Computed values

- MgAg2 in No. 71, no spin: r²SCAN volume per atom 18 Å^3/atom
- Bi4TeS5 in P21/m: r2SCAN+rVV10 volume per atom 27 Å^3/atom
- Al2RuO6 in No. 113: r²SCAN maximum atomic magnetic moment μ_max 1.12 μB, magnetisation μ_0M 0.00 T, magnitude of the spin polarisation P at the Fermi energy 0.00 %, E(lowest non-FM order) − E(FM) -48 meV per magnetic atom
- Ti3CrC4 in No. 139: r²SCAN net magnetization 0.0 μB per atom
- CuNi2PtO5 in No. 65: r2SCAN+U E_form -0.9 eV per atom
- Lu2NiO4 in P21/c: r2SCAN+U theoretical electronic band gap 3.4 eV
- ZrOs3 in No. 221: r²SCAN volume per atom 16 Å^3/atom
- Mg2NiP2 in No. 119: r2SCAN+rVV10 net magnetization 0.0 μB per atom
- BiCuVO6 in No. 1: r2SCAN+rVV10 volume per atom 13 Å^3/atom
- Zr3Mo2Co2Si2 in P4/nmm: r²SCAN E_form -0.5 eV per atom
- FeCoRhSbAs4 in No. 7: r2SCAN+rVV10 net magnetization 0.0 μB per atom
- Mn4Co4Ge7 in No. 139: r²SCAN maximum atomic magnetic moment μ_max 3.68 μB, magnetisation μ_0M 0.00 T, magnitude of the spin polarisation P at the Fermi energy 0.00 %, E(lowest non-FM order) − E(FM) -7.1 meV per magnetic atom
- BaFe2GeSe6 in P1: r²SCAN maximum atomic magnetic moment μ_max 3.45 μB, magnetisation μ_0M 0.00 T, E(lowest non-FM order) − E(FM) -324 meV per magnetic atom
- Tl2O(O2) in No. 12: r²SCAN theoretical electronic band gap 0.7 eV [expt.: Tl2O(O2) (Ia-3): band gap 1.4 eV (degenerate n-type)]
- Sr2Gd2O5 in No. 55: PET-OMat, harmonic, on a structure that the potential relaxed and DFT didn't lowest zone-center optical phonon frequency (MLIP, imaginary shown as negative) 40 cm-1, ML-potential frequency of the top Gamma-point phonon excluding the LO shift 540 cm-1, lowest phonon frequency at cell-doubling wavevectors from a machine-learning potential (negative if imaginary) 24 cm-1, largest imaginary phonon frequency from a machine-learning potential (given as negative, 0 if none) 0 cm-1, maximum phonon frequency (machine-learning potential) 540 cm-1, ⟨ω_ph⟩ (ML potential) 242 cm-1
- MnVO3 in Cc: r2SCAN+U theoretical smallest valence-to-conduction band separation at the same k-point 0.86 eV